1. ZrTi₂Sn₂S₁₀ (P3m1, #156), N dopant on a S site (site 6 of 10), 1/30 substitution: r2SCAN+D3(BJ) (remark: doubtful) substitutional energy 2.83 eV
2. Au₂Al(001) surface (I4₁/amd, #141), film thickness 22.8 Å: DFT-PBEsol E_vac − EF 4.71 eV
3. VRh (P4/mmm, #123), Cd dopant on a Rh site, 1/16 substitution: DFT-PBEsol substitutional energy 1.49 eV
4. HfAgGe2 (P4/nmm), Si substituting for Ge (next to 4 Ge and 4 Hf), 1 in 16: DFT-HSE06 (remark: doubtful: it includes the strain energy of another functional's geometry) substitutional energy 0.03 eV